Computed values

| Compound | Case | Functional | Result |
|---|---|---|---|
| gaseous NbCl4(OiPr)⁻ | doublet, anion of: tetrachloro(isopropoxo)niobium | ωB97X-D3(BJ) | net atomic charge of niobium in the Hirshfeld scheme 0.62 e; algebraically smallest Hirshfeld charge of an individual chlorine atom -0.39 e; maximum Hirshfeld atomic charge q_max(Cl) -0.33 e; Hirshfeld partial charge of the isopropoxo ligand -0.21 e; Nb Hirshfeld spin population 0.81; lowest Hirshfeld spin population (N_α − N_β) on one Cl atom 0.04 |
| gaseous Nb(SiMe3)F4 | name: tetrafluoro(trimethylsilyl)niobium | ωB97X-D3(BJ) | net atomic charge of niobium in the Hirshfeld scheme 0.91 e; Hirshfeld charge on the trimethylsilyl ligand 0.08 e; algebraically smallest Hirshfeld charge of an individual fluorine atom -0.25 e; maximum Hirshfeld atomic charge q_max(F) -0.24 e |